{"formula": "W (110), bare", "case": "reaction [C3H2N2]H* + MoCl5 → [C3H2N2]MoCl4* + HCl at a full inhibitor layer of imidazole (bound by imidazole → C3H3N2* + ½ H2; 6.1 per nm²), 1.48 nm² periodic slab, gas held at 10 Pa", "xc": "transition-state theory on rev-vdW-DF2//r2SCAN+rVV10", "remark": "not checked against measurements; each molecule is taken to wait as the bound ion; from a constrained structure, not a true saddle; with estimated vibrations", "log10(k_rev/s⁻¹) at 400 °C": 5.1, "log10 of the reaction probability per impingement at T = 400 °C": -2.5}
{"formula": "TiN(111) surface with 1 ML of NH at the lattice positions of the next N layer", "case": "reaction MoF6 → MoF5* + F*, 0.93 nm² periodic slab, gas held at 10 Pa", "xc": "transition-state theory on rev-vdW-DF2//r2SCAN+rVV10", "remark": "this method missed its lab check on sticking probabilities; a structure isn't fully relaxed", "log10(k_rev/s⁻¹) at 250 °C": 4.4}
{"formula": "Ru (0001), bare", "case": "reaction TiBr4 → TiBr3* + Br* at a full inhibitor layer of aniline (bound by aniline → C6H6N* + ½ H2; 1.9 per nm²), 1.57 nm² periodic slab, gas held at 10 Pa", "xc": "transition-state theory on optB88-vdW//r2SCAN+rVV10", "remark": "not checked against measurements; from a constrained structure, not a true saddle; with estimated vibrations", "log10(k_rev/s⁻¹) at 400 °C": 11.7, "log10 of the reaction probability per impingement at T = 400 °C": 0.0}
{"formula": "O-precovered Mo(110) (θ = 0.5 ML, threefold hollows, 2×1 structure)", "case": "reaction Hf(NMe2)4 → C8H23HfN4* + H* (by C-H scission, on the surface's metal atoms; Hf(NMe2)4 = tetrakis(dimethylamido)hafnium) at a full inhibitor layer of butanethiol (bound by BuSH → C4H9S* + ½ H2; 5.0 per nm²), less one molecule per cell,, 1.82 nm² periodic slab, gas held at 10 Pa", "xc": "transition-state theory on r2SCAN+rVV10", "remark": "not checked against measurements; a product has no bond to the surface, and might desorb; an unconfirmed saddle; the inhibitors move aside, over an unknown barrier; the reference layer relaxed to a lower form; with estimated vibrations", "log10(k_rev/s⁻¹) at 250 °C": 10.0}
{"formula": "Cu (111), bare", "case": "reaction C2H2N3* + H2 → triazole + H* at a full inhibitor layer of 1,2,4-triazole (bound by triazole → C2H2N3* + ½ H2; 5.4 per nm²), 1.48 nm² periodic slab, gas held at 10 Pa", "xc": "transition-state theory on r2SCAN+rVV10", "remark": "this method missed its lab check on layers' densities and losses; a higher saddle may lie on the way; a lower path may exist; an unconfirmed saddle; with estimated vibrations", "log10(k_rev/s⁻¹) at 250 °C": 4.1, "log10 of the reaction probability per impingement at T = 250 °C": -11.4}
{"formula": "amorphous HfO2 with 6.7 OH per nm², carrying the product of O-H* + RuCpEt(CO)2 → O-RuEt(CO)2* + CpH", "case": "reaction RuEt(CO)2* + H2 → RuH(CO)2* + C2H6, 1.19 nm² periodic slab, gas held at 10 Pa", "xc": "transition-state theory on r2SCAN+rVV10", "remark": "not checked against measurements; one patch of a glass that a learned potential made; the precursor's own reaction is doubtful", "log10(k_rev/s⁻¹) at 250 °C": 2.6, "log10 of the reaction probability per impingement at T = 250 °C": -6.8}